{"compound": "step RhCl(CO)2* → Rh(CO)2* + Cl* on Cl-precovered RhAl(110) (Al/Rh termination, 5.9 Cl nm⁻²)", "system": "lateral cell area: 1.01 nm²", "method": "rev-vdW-DF2", "remark": "this method missed its lab check on clean surfaces' barriers; the saddle has no imaginary mode on a rigid slab; the clean surface's value is doubtful; the top lies below the separated reactants or products", "change in transition-state energy from the clean surface, with both energies relative to the gas [eV]": 1.06}